Computed values

DD-RSH-CAM gives antisite oxygen on the chlorine sublattice ($\mathrm{O_{Cl}}$) in matlockite-type NdOCl (remark: 4f levels left out) an E(3+/2+) - E$_{VBM}$ of 0.81 eV, an E$_{CBM}$ - E(3+/2+) of 6.43 eV, an E(2+/1+) - E$_{VBM}$ of 1.34 eV, an E$_{CBM}$ - E(2+/1+) of 5.90 eV, an E(1+/0) - E$_{VBM}$ of 2.84 eV and an E$_{CBM}$ - E(1+/0) of 4.40 eV.